First-principles data

formula	case	method	remark	out-of-plane IR intensity per cell [km/mol]
α-cristobalite SiO2(101) with 4.9 single silanols per nm²	band of the Hf-N stretch of N bonded to two C and Hf (mixed with the rock of CH3 bonded to C; one mode per cell) at the reacting site before the step O-Hf(NEtMe)(OH)2* + H2O → O-Hf(OH)3* + HNEtMe (earlier: Hf(NEtMe)4 binds at O-H and loses NEtMe as HNEtMe, then H2O replaces the grafted group's NEtMe with OH, releasing HNEtMe (twice)), 1.6 nm² cell	rev-vdW-DF2	not checked against measurements; less sure, as it couples to atoms that were held	9.8